Calculations on tetragonal Hg5Zn2Te7 [I-4m2, tetragonal] with rev-vdW-DF2 yield a ΔHf of -0.27 eV/atom. With HSE06, we obtain for RbCd4P2Sb [R-3m] a ΔHf of -0.26 eV/atom. Calculations on monoclinic Ti3NbB4 [Cm, monoclinic] with RPA@r2SCAN yield a ΔHf of -0.84 eV/atom. With PET-OMAD-S (machine-learned potential), we obtain for orthorhombic HfLuB4 [Pmmm, orthorhombic] a ΔHf of -0.84 eV/atom. Calculations on orthorhombic Ti5Cu [Cmmm, orthorhombic] with HSE06 (remark: doubtful: it includes the strain energy of another functional's geometry) yield a ΔHf of 0.11 eV/atom. Calculations on orthorhombic Fe2InB2 [Cmmm, orthorhombic] with r2SCAN yield a ΔHf of -0.01 eV/atom. Calculations on triclinic Y2W2O9 [P-1, triclinic] with PBEsol yield a ΔHf of -2.81 eV/atom. With r2SCAN, we obtain for tetragonal Zr4AlSn [I422, tetragonal] a ΔHf of -0.46 eV/atom. With PBEsol, we obtain for orthorhombic La2Sn3SiSb2 [Fmmm, orthorhombic] a ΔHf of -0.55 eV/atom. Calculations on trigonal Cd3Hg3S4Te2 [P3m1, trigonal] with OFR2 yield a ΔHf of -0.39 eV/atom. With PBEsol, we obtain for monoclinic Tl3InP2As2 [C2, monoclinic] a ΔHf of 0.09 eV/atom. Calculations on BaCa [R-3m] with LDA yield a ΔHf of 0.04 eV/atom. Calculations on hexagonal W2GaC [P63/mmc, hexagonal] with rSCAN (remark: doubtful: it includes the strain energy of another functional's geometry) yield a ΔHf of 0.04 eV/atom. With PBEsol, we obtain for VFeCoIn [F-43m] (remark: not the ground state) a ΔHf of 0.03 eV/atom. Calculations on MoNi2Al [P4/mmm] with r2SCAN yield a ΔHf of -0.30 eV/atom. Calculations on trigonal Pd2NiSi6 [P-3m1, trigonal] with mBEEF yield a ΔHf of -0.18 eV/atom. Calculations on trigonal Cu3Co4Ge2 [P-3m1, trigonal] with PBEsol yield a ΔHf of -0.04 eV/atom. With r2SCAN, we obtain for WPt3Zn2 [P4/mmm] a ΔHf of -0.48 eV/atom. With LAK, we obtain for trigonal Ni2AgGa2 [P-3m1, trigonal] (remark: doubtful: it includes the strain energy of another functional's geometry) a ΔHf of -0.02 eV/atom. Calculations on tetragonal Ta2VAlN2 [P4/nmm, tetragonal] with r2SCAN yield a ΔHf of -0.81 eV/atom. Calculations on CdGaAlSTe3 [P1] with PET-MAD-S 1.6+D3(BJ) (machine-learned potential) yield a ΔHf of -0.64 eV/atom. With LDA, we obtain for WTiS3Te [P3m1] (remark: doubtful: it includes the strain energy of another functional's geometry) a ΔHf of -0.92 eV/atom. With PBEsol, we obtain for orthorhombic Cs4Ag2PAs [Amm2, orthorhombic] a ΔHf of -0.35 eV/atom. With LAK, we obtain for tetragonal AuCu2Zn [I-4m2, tetragonal] a ΔHf of -0.10 eV/atom. Calculations on monoclinic K2Li4LaAcAs4 [C2/m, monoclinic] with PBEsol yield a ΔHf of -0.90 eV/atom. Calculations on Na2Li4AcScP4 [C2/m] with r2SCAN+rVV10 (remark: doubtful: it includes the strain energy of another functional's geometry) yield a ΔHf of -0.97 eV/atom. Calculations on tetragonal Zr6CO5 [P4/mmm, tetragonal] with PBEsol yield a ΔHf of -2.26 eV/atom. Calculations on trigonal Cu2Ga2Ge [P-3m1, trigonal] with r2SCAN+D3(BJ)-ATM yield a ΔHf of 0.10 eV/atom. Calculations on tetragonal HfTaMoRu [P4mm, tetragonal] with MS0 yield a ΔHf of -0.42 eV/atom. Calculations on triclinic MgZn4S4Te [P1, triclinic] with SevenNet-l3i5 (machine-learned potential) yield a ΔHf of -0.82 eV/atom. Calculations on cubic LaNi4In [F-43m, cubic] with HSE06 yield a ΔHf of -0.26 eV/atom. Calculations on tetragonal SnGe2SiTe8 [P-4, tetragonal] with LDA (remark: doubtful: it includes the strain energy of another functional's geometry) yield a ΔHf of 0.03 eV/atom.